| formula | space group | case | theory | strain along the (001) plane normal [%] |
|---|---|---|---|---|
| RbZn4As3 | #123 | ε_biax = +1% in the (001) plane | PBEsol | -0.962 |